{"formula": "BaMg6Ag4", "sg": "P-6m2", "case": "+6.75% shear strain between [11-20] and [0001]", "xc": "HSE06", "DOS within ~0.4 eV of EF [states/eV per atom]": 0.424}
{"formula": "monoclinic CCl3F3Si", "sg": "C2/m", "case": "+2.4% uniaxial strain along [100], other dimensions held", "xc": "HSE06+D3", "calculated E_gap [eV]": 7.87}